First-principles data

PET-OMat-S (machine-learned potential) predicts that a sheet of Bi2Sb2TeSe5 has an alloy formation energy referenced to the corresponding BiSbTe$_{3}$ and BiSbSe$_{3}$ sheets of 19.18 meV per atom.
WC predicts that an isolated sheet of BiSbTeSe$_{2}$ (remark: doubtful: it includes the strain energy of another functional's geometry) has an alloy formation energy referenced to the corresponding BiSbTe$_{3}$ and BiSbSe$_{3}$ sheets of 20.88 meV per atom.